Q: What does PBEsol give for neutral Zn on the Pd site in PdZnAl4 [R-3m, rhombohedral] (pure-element reservoirs, 24-atom supercell)?
A: The ΔE_f is 2.09 eV.

Task: estimate the PBEsol result for the (100) surface plane of FeCoB2 [I-4m2, tetragonal] (slab thickness = 4.4 Å).
Answer: surface energy per unit area 3.59 J m-2

Task: estimate the PBE result for the (001) surface plane of rocksalt InN (slab thickness = 14.1 Å).
Answer: work function φ 4.27 eV

Q: What does PBE give for NbSiAs [P4/nmm, tetragonal] (remark: doubtful: it includes the strain energy of another functional's geometry)?
A: The E_form is -0.58 eV/atom.

Task: estimate the r²SCAN+D3(BJ) result for NbWSSe3 [P3m1, trigonal].
Answer: a 3.347 Å and c lattice constant 12.73 Å

Q: What does revPBE+D3(BJ) give for substitutional Si on the Ga site in InGaAl2N4 [Pm, monoclinic] (1 in every 4 substituted)?
A: The theoretical maximum gap around the Fermi energy is 1.743 eV and the theoretical E_LUMO − E_HOMO is 0.000 eV.

Task: estimate the r²SCAN result for SnWS2Se2 [P3m1, trigonal].
Answer: electronic density of states near the Fermi level (within about 0.4 eV) 0.216 states/eV per atom

Task: estimate the PBE result for the (111) surface plane of delta-TiH2 [Fm-3m, cubic] (slab thickness = 10.2 Å).
Answer: electronic density of states near the Fermi level (within about 0.2 eV) 0.748 states/eV per atom

Q: What does PBEsol give for a neutral vacant In site in InVC2 [R3m, rhombohedral] (pure-element reservoirs, 28-atom supercell)?
A: The ΔE_f is 4.69 eV.

Task: estimate the PBEsol result for substitutional P on the Si site (site 3 of 5) in SnSi5 [P-3m1, trigonal] (2.5% P doping).
Answer: electronic density of states near the Fermi level (within about 0.4 eV) 0.134 states/eV per atom

Q: What does PBEsol give for In5B2AlP8 [Pm, monoclinic]?
A: The volume per atom is 20.8 Å3/atom.

Task: estimate the TPSS result for a (001)-oriented film of ZrTiO4 (film thickness ca. 8 Å, Miller indices {001} in the underlying tetragonal lattice, Se substitution at the outermost O positions).
Answer: ionization potential (IP) 6.26 eV